First-principles data

crystal  space group  system  functional  result  observed
KMgCl3  Pnma  -  r²SCAN+rVV10  density ρ 2.41 g/cc; decomposition energy (negative if stable) -24 meV atom⁻¹; E_coh 3.63 eV/atom  density 2.34 g/cm³ (orthorhombic perovskite, single crystal, direct density measurement)
Pt2NiSn  I4/mmm  -  DFT-LDA  density ρ 16.13 g/cc; decomposition energy (negative if stable) 42 meV atom⁻¹; total density of states (TDOS) at EF 0.51 per eV per atom  -
Zr₂O  P312, #149  -  r2SCAN meta-GGA  density ρ 6.85 g/cc; decomposition energy (negative if stable) 28 meV atom⁻¹; E_coh 6.68 eV/atom; total density of states (TDOS) at EF 0.39 per eV per atom  -
CsBO₂ (cesium metaborate)  R3̄c, #167  -  r2SCAN meta-GGA  density ρ 3.86 g/cc; decomposition energy (negative if stable) -54 meV atom⁻¹; E_coh 5.57 eV/atom  CsBO2 (cubic): density 3.7 g/cm³ (approximate)
Sc₁₅VC₈  P3m1, #156  -  r2SCAN meta-GGA  density ρ 3.25 g/cc; decomposition energy (negative if stable) 49 meV atom⁻¹; E_coh 5.78 eV/atom; total density of states (TDOS) at EF 0.45 per eV per atom  -
MnCo  P4/nmm, #129  -  r2SCAN meta-GGA  density ρ 7.68 g/cc; decomposition energy (negative if stable) 63 meV atom⁻¹; E_coh 4.09 eV/atom; total density of states (TDOS) at EF 0.49 per eV per atom  -
CoTe₂O₅  Pnma, #62  -  r²SCAN+U  density ρ 5.55 g/cc; decomposition energy (negative if stable) 14 meV atom⁻¹  -
anti-Ruddlesden-Popper Na₄OI₂  -  -  r2SCAN meta-GGA  density ρ 3.52 g/cc; decomposition energy (negative if stable) -6 meV atom⁻¹; E_coh 2.84 eV/atom  -
9R-BaMnO3  R-3m  -  r²SCAN+U  density ρ 6.15 g/cc; decomposition energy (negative if stable) -27 meV atom⁻¹  BaMnO3 (β, hexagonal, P63/mmc): density 6.11 g/cm³ (X-ray density)
TaCo₄Be₃  P4/mmm, #123  -  r2SCAN meta-GGA  density ρ 9.21 g/cc; decomposition energy (negative if stable) 9 meV atom⁻¹; E_coh 4.98 eV/atom; total density of states (TDOS) at EF 0.27 per eV per atom  -
Y₄TlS₂  Cmcm, #63  -  r²SCAN+rVV10  density ρ 5.96 g/cc; decomposition energy (negative if stable) 3 meV atom⁻¹; E_coh 5.23 eV/atom; total density of states (TDOS) at EF 0.60 per eV per atom  -
Ti2NbPd  P4/mmm  -  r²SCAN+rVV10  density ρ 7.55 g/cc; decomposition energy (negative if stable) 16 meV atom⁻¹; E_coh 5.59 eV/atom; total density of states (TDOS) at EF 0.77 per eV per atom  -
BaMnAsF  P4/nmm  -  r²SCAN+rVV10  density ρ 5.54 g/cc; decomposition energy (negative if stable) -32 meV atom⁻¹; E_coh 4.65 eV/atom  -
Pd₁₃B₂  P1̄, #2  -  r2SCAN meta-GGA  density ρ 11.06 g/cc; decomposition energy (negative if stable) 1 meV atom⁻¹; E_coh 4.56 eV/atom; total density of states (TDOS) at EF 0.73 per eV per atom  -
ZnBeTe₂  I4̄2d, #122  -  r²SCAN+rVV10  density ρ 5.43 g/cc; decomposition energy (negative if stable) 5 meV atom⁻¹; E_coh 3.12 eV/atom  -
LuCuO₂  R3̄m, #166  -  r2SCAN meta-GGA  density ρ 7.76 g/cc; E_coh 6.05 eV/atom  -
ScRe₂O₆  P2₁/c, #14  -  r²SCAN+rVV10  density ρ 8.57 g/cc; decomposition energy (negative if stable) 2 meV atom⁻¹; E_coh 6.47 eV/atom; total density of states (TDOS) at EF 0.33 per eV per atom  -
Ta3Ru4Cu  Pmmm  -  r2SCAN meta-GGA  density ρ 13.98 g/cc; decomposition energy (negative if stable) 7 meV atom⁻¹; E_coh 6.97 eV/atom; total density of states (TDOS) at EF 0.27 per eV per atom  -
GdMg2Ir  Cmcm  -  r²SCAN+rVV10  density ρ 7.72 g/cc; decomposition energy (negative if stable) 27 meV atom⁻¹; E_coh 4.33 eV/atom; total density of states (TDOS) at EF 0.54 per eV per atom  -
Pr₂Zr₃O₈Br₂  Pbcn, #60  -  r2SCAN meta-GGA  density ρ 5.49 g/cc; decomposition energy (negative if stable) 100 meV atom⁻¹  -
CsSbTe₂  R3̄m, #166  -  r²SCAN+rVV10  density ρ 5.45 g/cc; decomposition energy (negative if stable) 22 meV atom⁻¹; E_coh 2.77 eV/atom  -
CeCu₄Al₂  Pnma, #62  -  r2SCAN meta-GGA  density ρ 6.90 g/cc; E_coh 4.15 eV/atom; total density of states (TDOS) at EF 0.536 per eV per atom  -
LaPt₂Ge₃  I4/mmm, #139  -  r2SCAN meta-GGA  density ρ 10.46 g/cc; decomposition energy (negative if stable) 75 meV atom⁻¹; E_coh 5.28 eV/atom; total density of states (TDOS) at EF 0.56 per eV per atom  -
stannite copper cadmium germanium sulfide  -  -  r2SCAN meta-GGA  density ρ 4.62 g/cc; decomposition energy (negative if stable) -5 meV atom⁻¹; E_coh 3.59 eV/atom  Cu2CdGeS4 (orthorhombic, Pmn21): density 4.6 g/cm³ (from X-ray cell)
NaIn₂PSe₂  I4̄m2, #119  -  r²SCAN+rVV10  density ρ 4.29 g/cc; decomposition energy (negative if stable) 45 meV atom⁻¹; E_coh 3.31 eV/atom  -
Cu24Al7Pb  Imm2  -  DFT-LDA  density ρ 8.40 g/cc; decomposition energy (negative if stable) 45 meV atom⁻¹; total density of states (TDOS) at EF 0.30 per eV per atom  -
Hg₂SnSe₄  I4̄, #82  -  r²SCAN+rVV10  density ρ 7.05 g/cc; decomposition energy (negative if stable) 12 meV atom⁻¹; E_coh 2.57 eV/atom  density 7.03 g/cm³ (thiogallate (defect chalcopyrite))
Pt2Bi3As  Pm  no spin  r2SCAN meta-GGA  density ρ 12.20 g/cc; E_coh 3.80 eV/atom; total density of states (TDOS) at EF 0.378 per eV per atom  -
Y₄IrCu₃  Pmm2, #25  -  r2SCAN meta-GGA  density ρ 7.12 g/cc; decomposition energy (negative if stable) 9 meV atom⁻¹; E_coh 4.84 eV/atom; total density of states (TDOS) at EF 0.65 per eV per atom  -
TiMo₂C₂  C2/c, #15  -  r²SCAN+rVV10  density ρ 7.54 g/cc; decomposition energy (negative if stable) 109 meV atom⁻¹; E_coh 6.89 eV/atom; total density of states (TDOS) at EF 0.41 per eV per atom  -
NbGa₃  Pm3̄m, #221  -  r2SCAN meta-GGA  density ρ 7.90 g/cc; decomposition energy (negative if stable) 231 meV atom⁻¹; E_coh 3.85 eV/atom; total density of states (TDOS) at EF 0.64 per eV per atom  -
ScTa₂C₃  Immm, #71  -  r2SCAN meta-GGA  density ρ 10.77 g/cc; decomposition energy (negative if stable) -10 meV atom⁻¹; E_coh 7.96 eV/atom; total density of states (TDOS) at EF 0.23 per eV per atom  -